First-principles data

* Ag1 Au1 Mg2 (Fm-3m, cubic): r2SCAN+D3(BJ)-ATM+SOC atomic volume 17.3 Å³/atom